Task: estimate the HSE06 ΔSCF on r2SCAN+rVV10 geometries result for a surface Al atom (bonded to 5 O; 1.4 Å below the adsorbate-free surface's top heavy atom) beside intact adsorbed MoF6 on hydroxylated α-Al2O3(0001), with 15.3 bridging OH per nm² (coverage 0.73 per nm²) (remark: its lab check passed, but had no case like this; its calibration, in a metal, may not carry over; a bond of the surface opens).
Answer: core-level Al 2p3/2 binding energy (from the vacuum level of the adsorbate-free surface, calibrated to one measured line) 77.92 eV

Q: What does RPBE ΔSCF on r2SCAN+rVV10 geometries give for a surface Al atom (bonded to 6 Ni and 4 Al, and to O of the adsorbate; 0.1 Å above the adsorbate-free surface's top heavy atom; one of 2 alike) beside adsorbed atomic O on pristine NiAl(110) (1.08 nm⁻² coverage) (remark: its lab check passed, but had no case like this; its calibration, in a metal, may not carry over)?
A: The core-level Al 2p3/2 binding energy (from the Fermi level, calibrated to one measured line) is 72.78 eV.

Task: estimate the r2SCAN ΔSCF on r2SCAN+rVV10 geometries result for a surface Al atom (bonded to 4 N, and to Al of the adsorbate; 1.1 Å below the adsorbate-free surface's top heavy atom) beside reacted AlCl3 (split into AlCl2 (on Al and N) and Cl (on Al)) on pristine AlN(10-10) (1.08 nm⁻² coverage) (remark: its lab check passed, but had no case like this; its calibration, in a metal, may not carry over; other products may be lower).
Answer: core-level Al 2p3/2 binding energy (from the vacuum level of the adsorbate-free surface, calibrated to one measured line) 77.83 eV

Task: estimate the RPBE ΔSCF on r2SCAN+rVV10 geometries result for a surface Al atom (bonded to 6 Ru and 4 Al, and to Al of the adsorbate; 0.1 Å below the adsorbate-free surface's top heavy atom) beside intact adsorbed AlEt3 on bare RuAl(110) (coverage 1.00 per nm²) (remark: its lab check passed, but had no case like this; its calibration, in a metal, may not carry over).
Answer: core-level Al 2p3/2 binding energy (from the Fermi level, calibrated to one measured line) 71.83 eV